- amorphous ternary oxide containing indium and gallium in a mole ratio of 1 to 2, O atom (bonded to 1 In and 2 Ga; 3.44 Å from the defect) at an O vacancy holding one H (charge -1; as H on metal; the missing O was bonded to 2 In and 1 Ga; nearest metals In at 1.6 Å, Ga at 1.8 Å, In at 2.5 Å, Ga at 3.1 Å and Ga at 3.3 Å): r2SCAN (remark: such values missed their lab check; a learned potential made the glass; metals trap two of the electrons, and in HSE06 such forms are almost never as stable as charge +1) C_Q(¹⁷O) 5.46 MHz, asymmetry parameter η of the electric field gradient tensor 0.75